Simulation summary

We ran DFT-r2SCAN on TiTaFe4 in F-43m and found that its size of the spin moment per titanium atom with spin-orbit interaction included is 0.84 μ_B, its size of the spin moment per tantalum atom with spin-orbit interaction included is 0.58 μ_B, its size of the spin moment per iron atom with spin-orbit interaction included is 2.38 μ_B and its net spin moment with SOC is 7.22 μB per formula unit.